First-principles data

compound  space group  case  method  remark  result
α-AlF3(01-12) at its sixfold site  -  reaction Al* + 3 F* + 2 Hacnac(g) → Al vacancy + AlF(acnac)2(g) + 2 HF(g) (acnac = 4-iminopent-2-en-2-olate) at a top Al atom (originally bonded to 6 F), 1.92 nm² cell  r2SCAN+rVV10  this method missed its lab check on which materials etch  overall reaction energy per removed atom 4.86 eV
Cl/Au(111) with 10.3 Cl atoms nm⁻² adsorbed on the originally clean surface  -  periodic surface cell, 0.87 nm² in area  r2SCAN+rVV10  a rebuilt layer, which a real surface needn't reach  pre-modification mean Bader charge of surface Au that becomes bonded to 1 added Cl -0.03 e; average Bader charge on surface Au atoms with 1 added Cl, after surface modification 0.17 e; mean Au–Au back-bond length before modification, for back bonds that stay intact, surface Au bonded to 1 of the added Cl 2.907 Å; average backbond length to Au after the modification for surface Au bound to 1 of the added Cl (intact backbonds only) 2.881 Å
amorphous In-Ga-Zn oxide (In:Ga:Zn = 2:1:2)  -  O atom (neighbours Ga at 1.96 Å (which has 3 O), Ga at 2.06 Å (5 O), In at 2.16 Å (5 O), Zn at 2.16 Å (5 O); 4.1 Å from the defect) at an O vacancy holding one H (charge 0; as H on metal; the missing O was bonded to 2 Ga and 1 Zn; nearest metals Ga at 1.7 Å, Zn at 1.9 Å, Ga at 2.3 Å, Zn at 3.0 Å and In at 3.4 Å)  r²SCAN  not checked against measurements; a learned potential made the glass; it may ionize in a larger cell; this form is never the stable one in HSE06  ¹⁷O Fermi contact term -73.2 MHz; principal ¹⁷O hyperfine coupling constant of smallest magnitude -63.8 MHz; ¹⁷O hyperfine principal value (intermediate in magnitude) -64.4 MHz; largest-magnitude ¹⁷O A-tensor principal component -91.5 MHz
Rh(CH₂CHCH₂)(ads) → Rh(ads) + CH₂CHCH₂(ads) on Rh(100)  -  -  rev-vdW-DF2  this method puts whole depositions too far uphill  energy of reaction with all species adsorbed separately -0.09 eV
B- and P-doped silica glass with B:P:Si = 3:2:14 (simulated as Si₂₈B₆P₄O₇₅)  -  reaction Si-O + CH3OH → Si-OCH3 + H-O of one molecule with one Si-O bond, one 1.61 Å bond taken as typical, in a 137° Si–O–Si linkage with 4 O on the attacked Si and 2 Si on the leaving-group O, on reaching the transition state  r2SCAN+rVV10  the glass is a bond-switching model; the highest of 2 saddles  ν_imag (rest of the glass frozen) 83 1/cm; separation between the Si under attack and the departing O 1.85 Å; Si(attacked)–O(molecule) distance 1.80 Å; r(O_mol···H_transferred) 1.47 Å; r(leaving O···transferred H) 1.04 Å
Ba/Zr co-doped SrTiO₃ perovskite (2 Ba replacing Sr and 2 Zr replacing Ti per 8 f.u.)  -  one SQS realization, cell and ions fully relaxed at 0 GPa, Cc, axes a_pc ≤ b_pc ≤ c_pc  r2SCAN+rVV10  not checked against measurements; omits the quantum motion that keeps real SrTiO3 non-polar; includes local shifts around the defects  avg. Ti polar shift ∥ a 0.065 Å; polar displacement parallel to b averaged over titanium sites 0.065 Å; mean polar displacement Δ_Ti along c 0.137 Å
TaN  P6̄m2  vacancy-mediated migration of tin, N-site substitutional–vacancy pair, vacancy also on the N site  r²SCAN  this method missed its lab check; may not be converged with the cell's size; a structure wasn't relaxed in its final electronic state  extrinsic diffusion activation energy (fixed vacancy concentration) 3.98 eV
SiH(CH₂)(CH₃)₂ + CH₄ abstraction channel of the gas-phase SiH(CH₃)₃ + CH₃ reaction  -  -  ωB97X-D3(BJ)  -  newly formed C–H bond distance in product 2 1.10 Å; MBO(C–H) for the new bond in the second product 1.00; Hirshfeld charge on C in the second product -0.17 e